Calculations on the reaction OH(surface) + HF(g) → F(surface) + H2O(g) on Ge(100) 2×1 with each dimer OH-capped on one atom and H-capped on the other, the OH-capped atoms all on the same side of the row, and 2.3 F per nm² substituted for OH (periodic surface cell, 1.28 nm² in area) with rev-vdW-DF2//r2SCAN+rVV10 (remark: r2SCAN+rVV10 missed its lab check on metals) yield a mean differential reaction energy over the range from zero to this coverage of -0.26 eV and a mean ΔE_rxn from 1.6 nm⁻² up to this coverage of -0.24 eV. With harmonic transition-state theory on r2SCAN+rVV10//rev-vdW-DF2, we obtain for the reaction SiH3CH3* → CH3* + SiH3* on Si-terminated PtSi(011) (axes b < a < c) precovered with 5.1 F per nm² (slab area 1.58 × 10⁻¹⁴ cm² per cell) (remark: the same calculation in rev-vdW-DF2 missed its lab check on clean surfaces' barriers; it may split as it lands) a log₁₀ of the forward rate constant k_f (s⁻¹) at 200 °C of -11.8, a log₁₀ of the forward rate constant k_f (s⁻¹) at 300 °C of -7.6 and a log₁₀ of the forward rate constant k_f (s⁻¹) at 400 °C of -4.7.